Simulation summary

amorphous SiO2 surface with 4.1 OH nm⁻², etch step (*O)3SiF + HF(g) + H2O(g) → (*O)2SiF2 + *OH + H2O(g) (HF breaking the Si-O back bond, with H2O as the proton's relay), starting geometry around one Si atom: Si-F bond of 1.58 Å, Si-O bonds of 1.60, 1.61 and 1.63 Å, in a cell of 1.45 nm² / r²SCAN+rVV10 (remark: one patch of a glass that a learned potential made; one site of one small amorphous model; the reference surface relaxed to a lower form; the surface is metastable, as it has a lower form) / silicon-fluorine distance in the transition-state geometry, for the bond that forms 1.78 Å / O-H distance at the transition state (a bond that the reaction forms, shorter of two) 1.03 Å / O-H distance at the transition state (a bond that the reaction forms, longer of two) 1.51 Å / F-H separation at the saddle point (bond broken in the reaction) 1.44 Å / O-H separation at the saddle point (bond broken in the reaction) 1.04 Å / Si-O separation at the saddle point (bond broken in the reaction) 1.73 Å
Si(111) with every top Si atom bearing a single H, etch step (*Si)SiCl3 + HF(g) → *SiH + SiCl3F(g) (HF breaking the last Si-Si back bond), surface unit cell of 1.15 nm² / r²SCAN+rVV10 / silicon-fluorine distance in the transition-state geometry, for the bond that forms 1.86 Å / silicon-hydrogen distance in the transition-state geometry, for the bond that forms 1.76 Å / F-H separation at the saddle point (bond broken in the reaction) 1.23 Å / Si···Si separation in the transition state, a bond that is broken 2.65 Å / lower bound on the imaginary frequency of the transition state 965 cm^-1